According to G0W0@ωB97X-D3(BJ)//ωB97X-D3(BJ), gaseous GeH3(iBu) (name: isobutylgermane) (remark: not checked against measurements) has an IE of occupied level 12, numbered from the top with degenerate levels merged of 22.3 eV and an IE of occupied level 13, numbered from the top with degenerate levels merged of 25.5 eV.
At the G0W0@ωB97X-D3(BJ)//ωB97X-D3(BJ) level, gaseous SiMe(NH2)3 (name: triamino(methyl)silane) (remark: not checked against measurements) shows an IE of occupied level 12, numbered from the top with degenerate levels merged of 22.2 eV, an IE of occupied level 13, numbered from the top with degenerate levels merged of 26.1 eV and an IE of occupied level 14, numbered from the top with degenerate levels merged of 26.9 eV.